Calculated properties

* intermetallic Cu₄Au₃Zn₄ (space group No. 71): r²SCAN average Bader charge of Cu 0.08 e, average Bader charge of Au -0.53 e, average Bader charge of Zn 0.31 e
* intermetallic Zr₆AuIn (space group No. 123): r²SCAN Fermi-level DOS including spin-orbit effects 0.91 per eV per atom
* C₈H₄N₄S₂ (space group No. 14): r2SCAN+rVV10 ΔE_hull 298 meV atom⁻¹, energy of cohesion 5.19 eV/atom, ρ_calc 1.76 g/cm^3
* NiIrGe2 (space group Pmn21): r²SCAN C44 120 GPa, C55 80.8 GPa, C66 105 GPa